| formula | space group | case | method | result |
|---|---|---|---|---|
| LaPtGa3 | I4mm, No. 107 | - | HSE12s | density of states within about 0.2 eV of the Fermi energy 0.351 states/eV per atom |
| TiCo5 | Cmmm, No. 65 | - | LDA | density of states within about 0.2 eV of the Fermi energy 1.125 states/eV per atom; spin polarization ratio near the Fermi energy -40.75 %; maximum atom-resolved spin moment 1.256 Bohr magnetons |
| AuCu2In | P4/mmm | - | HSE06 | density of states within about 0.2 eV of the Fermi energy 0.231 states/eV per atom |
| Mg2La3Ag | P4/mmm, No. 123 | - | vdW-DF2 | density of states within about 0.2 eV of the Fermi energy 1.083 states/eV per atom |
| NiAs-type ScTe | P63/mmc | -1% biaxial strain in the (11-20) plane | PBEsol | density of states within about 0.2 eV of the Fermi energy 0.783 states/eV per atom; E_strained − E_unstrained 1.840 meV per atom; half-trace of the in-plane stress tensor (compression negative) -1.234 GPa |
| BiIn3S2Te4 | R3m | on the lattice of BiSc3S2Te4 | r2SCAN+D3(BJ) | density of states within about 0.2 eV of the Fermi energy 0.159 states/eV per atom |
| NbPd | P4/nmm, No. 129 | - | MS-B86bl | density of states within about 0.2 eV of the Fermi energy 0.728 states/eV per atom; Fermi-surface average of v_F 3.876 10⁵ m/s |
| Ag2Rh5 | I4/mmm, No. 139 | uniaxial strain ε = +3% along [001] | r2SCAN | density of states within about 0.2 eV of the Fermi energy 1.119 states/eV per atom; E_strained − E_unstrained 7.060 meV per atom; stress along the uniaxial loading direction (positive for tension) 5.087 GPa |